With DFT (r2SCAN), we obtain for neutral S$_\text{Te}$ (site 1 of 2) in As1 S1 Sn4 Te2 [P2/m] (32-atom cell) a density of states N(E) averaged over approximately E$_{F}$ ± 0.4 eV of 0.350 states/eV per atom.

Calculations on S$_\text{O}$ (site 4 of 9) in yttrium zirconium oxide (YZr$_{4}$O$_{9}$) [P1] (11.1% S) with SCAN yield a density of states N(E) averaged over approximately E$_{F}$ ± 0.4 eV of 0.258 states/eV per atom.

Calculations on Si substituting for As (site 4 of 4) in In6AlP3As4 [Cm] (1 in 12) with DFT (r2SCAN) yield a density of states N(E) averaged over approximately E$_{F}$ ± 0.4 eV of 0.410 states/eV per atom.

With r²SCAN+rVV10, we obtain for iron silicide (Fe$_{5}$Si$_{3}$) [P6$_{3}$/mcm] a density of states N(E) averaged over approximately E$_{F}$ ± 0.4 eV of 0.699 states/eV per atom, a spin polarisation of the electronic states near the Fermi level of -61.33 % and a largest on-site spin moment of 2.319 μB. Measurements on Fe5Si3 (P63/mcm) find an ordered moment of 1.55 μB (Mn5Si3 type, for Fe, other of two inequivalent Fe sites).

With DFT (r2SCAN), we obtain for La4RhO7 [C2/m] a density of states N(E) averaged over approximately E$_{F}$ ± 0.4 eV of 0.291 states/eV per atom.

With rev-vdW-DF2, we obtain for Br substituting for Te (site 3 of 4) in W3MoSe4Te4 [Pm] (12.5% Br) a density of states N(E) averaged over approximately E$_{F}$ ± 0.4 eV of 0.308 states/eV per atom.

With hybrid DFT (HSE06), we obtain for tantalum tungsten boride (TaW$_{2}$B$_{4}$) [Immm] a density of states N(E) averaged over approximately E$_{F}$ ± 0.4 eV of 0.265 states/eV per atom.

Calculations on neutral O$_\text{i}$ in Mg-Pd compound Mg$_{3}$Pd [P6$_{3}$cm] (24-atom cell) with r²SCAN+D3(BJ)-ATM yield a density of states N(E) averaged over approximately E$_{F}$ ± 0.4 eV of 0.365 states/eV per atom.

Calculations on niobium ruthenium boride (Nb$_{3}$Ru$_{5}$B$_{2}$) [P4/mbm] with r²SCAN+D3(BJ) yield a density of states N(E) averaged over approximately E$_{F}$ ± 0.4 eV of 0.252 states/eV per atom.

Calculations on a neutral Sr-on-Ti antisite in Sr2TiTaO6 [Fm-3m] (40-atom cell) with hybrid DFT (HSE06) yield a density of states N(E) averaged over approximately E$_{F}$ ± 0.4 eV of 0.088 states/eV per atom.

With hybrid DFT (HSE06), we obtain for Cd substituting for Cu in YCu2O4 [C2/c] (1 in 8) a density of states N(E) averaged over approximately E$_{F}$ ± 0.4 eV of 0.000 states/eV per atom, a M$_{tot}$ per cell of 3 μB and a largest on-site spin moment of 0.709 μB.

With BLYP, we obtain for the Fe-Pt-Ni compound Fe$_{4}$Pt$_{5}$Ni [P4/mmm] a density of states N(E) averaged over approximately E$_{F}$ ± 0.4 eV of 0.949 states/eV per atom, a spin polarisation of the electronic states near the Fermi level of -39.67 % and a largest on-site spin moment of 2.927 μB.

With optB88-vdW, we obtain for Ti$_\text{Hf}$ in hafnium tungsten silicide (HfWSi) [Pnma] (1 in 8) a density of states N(E) averaged over approximately E$_{F}$ ± 0.4 eV of 0.408 states/eV per atom.

Calculations on neutral V$_\text{Ge}$ in Cu2 Ge1 S2 Te2 Zn1 [Fmm2] (32-atom cell) with hybrid DFT (HSE06) yield a density of states N(E) averaged over approximately E$_{F}$ ± 0.4 eV of 0.273 states/eV per atom.

With DFT (LDA), we obtain for the Pt-Al compound Pt$_{3}$Al [Pm$\bar{3}$m] a density of states N(E) averaged over approximately E$_{F}$ ± 0.4 eV of 0.599 states/eV per atom.

With hybrid DFT (HSE06), we obtain for P$_\text{Se}$ (next to 3 Cu and 1 Ti) in Cu6 Ge1 Se8 Ti1 [I$\bar{4}$m2] (1 in 16) a density of states N(E) averaged over approximately E$_{F}$ ± 0.4 eV of 0.457 states/eV per atom.

Calculations on Pt1 Se4 Te1 [P$\bar{1}$] with DFT (LDA) yield a density of states N(E) averaged over approximately E$_{F}$ ± 0.4 eV of 0.410 states/eV per atom.

With DFT (r2SCAN), we obtain for the Rh-In-Al compound Rh$_{4}$InAl$_{3}$ [P4/mmm] (remark: doubtful: the average over energy may be far from the value at the Fermi level itself, and can even change the other way) a density of states N(E) averaged over approximately E$_{F}$ ± 0.4 eV of 0.332 states/eV per atom.

Calculations on neutral V$_\text{Cr}$ in chromium nitride (Cr$_{3}$N$_{2}$) [R$\bar{3}$c] (40-atom cell) with DFT (r2SCAN) (remark: doubtful: the cells may be in different spin or electronic states, so their differences needn't come from the stated change) yield a density of states N(E) averaged over approximately E$_{F}$ ± 0.4 eV of 0.564 states/eV per atom.

With r²SCAN+rVV10, we obtain for the Co-Pd-Ni compound CoPd$_{4}$Ni$_{4}$ [I4/mmm] a density of states N(E) averaged over approximately E$_{F}$ ± 0.4 eV of 0.877 states/eV per atom, a spin polarisation of the electronic states near the Fermi level of -68.10 % and a largest on-site spin moment of 2.241 μB.

Calculations on CaAuAl [P4/nmm] with DFT (LDA) yield a density of states N(E) averaged over approximately E$_{F}$ ± 0.4 eV of 0.471 states/eV per atom.

Calculations on neutral H$_\text{i}$ in Y-Pt-Au-In compound Y$_{3}$PtAu$_{2}$In$_{3}$ [P31m] (27-atom cell) with r²SCAN+D3(BJ)-ATM yield a density of states N(E) averaged over approximately E$_{F}$ ± 0.4 eV of 0.411 states/eV per atom.

With DFT (PBEsol), we obtain for Mg$_\text{In}$ in Mn-Au-In compound MnAu$_{5}$In [P4/mmm] (1 in 4) a density of states N(E) averaged over approximately E$_{F}$ ± 0.4 eV of 0.432 states/eV per atom, a spin polarisation of the electronic states near the Fermi level of -24.62 %, a M$_{tot}$ per cell of 17.35 μB and a largest on-site spin moment of 4.106 μB.

Calculations on the Ir-Au compound IrAu$_{8}$ [I4/mmm] with PBEsol+SOC yield a density of states N(E) averaged over approximately E$_{F}$ ± 0.4 eV of 0.579 states/eV per atom.

With MVS, we obtain for infinite-layer LaNiO$_{2}$ a density of states N(E) averaged over approximately E$_{F}$ ± 0.4 eV of 0.195 states/eV per atom, a spin polarisation of the electronic states near the Fermi level of 7.45 % and a largest on-site spin moment of 0.821 μB.

With DFT (PBEsol), we obtain for Mn substituting for Co (site 2 of 4) in Co4PtNi3 [R3m] (6.25% Mn) a density of states N(E) averaged over approximately E$_{F}$ ± 0.4 eV of 1.229 states/eV per atom, a spin polarisation of the electronic states near the Fermi level of -56.25 %, a M$_{tot}$ per cell of 36.94 μB and a largest on-site spin moment of 2.826 μB.

With r²SCAN+SOC, we obtain for Pt$_\text{Pd}$ in Pd-Cu compound Pd$_{2}$Cu$_{13}$ [P$\bar{1}$] (1 in 4) a density of states N(E) averaged over approximately E$_{F}$ ± 0.4 eV of 0.306 states/eV per atom.

Calculations on Cu3SbTe4 [Pmn21] with DFT (PBEsol) yield a density of states N(E) averaged over approximately E$_{F}$ ± 0.4 eV of 0.423 states/eV per atom, a Hill shear modulus of 18.04 GPa, a VRH-averaged elastic modulus E of 48.98 GPa, a Poisson's ratio (Hill) of 0.358, a longitudinal wave speed c$_{L}$ in a polycrystal of 3.592 km/s and a S-wave velocity of the polycrystalline material of 1.691 km/s.

Calculations on zirconium niobium boride (ZrNbB$_{2}$) [C2] with DFT (PBEsol) yield a density of states N(E) averaged over approximately E$_{F}$ ± 0.4 eV of 0.438 states/eV per atom.

Calculations on Sb4 Te7 Y1 [P$\bar{3}$m1] with HSE06+D3(BJ) yield a density of states N(E) averaged over approximately E$_{F}$ ± 0.4 eV of 0.369 states/eV per atom.

With DFT (r2SCAN), we obtain for neutral Ga$_\text{Sc}$ in La-Sc-Ni-Ga compound LaScNi$_{2}$Ga$_{2}$ [P$\bar{3}$m1] (24-atom cell) a density of states N(E) averaged over approximately E$_{F}$ ± 0.4 eV of 0.659 states/eV per atom.

With DFT (r2SCAN), we obtain for Cu$_\text{Au}$ (site 2 of 2) in Sc-Rh-Au compound ScRhAu$_{2}$ [I$\bar{4}$m2] (1 in 16) a density of states N(E) averaged over approximately E$_{F}$ ± 0.4 eV of 0.429 states/eV per atom.